Simulation summary

Within r2SCAN, In on Ir's site in amorphous Ir45Ta55 (mean over sites) (remark: not checked against measurements; a learned potential made the glass; only 2 sites gave a value; sites were chosen for an easy hop of the host's atom) is found to have a binding energy to a neighboring Ir vacancy (positive = attractive) of -0.03 eV.
Mg on Ir's site in amorphous Ir45Ta55 (mean over sites) was studied in r2SCAN (remark: not checked against measurements; a learned potential made the glass; only 2 sites gave a value; sites were chosen for an easy hop of the host's atom), where its binding energy to a neighboring Ir vacancy (positive = attractive) equals -0.30 eV.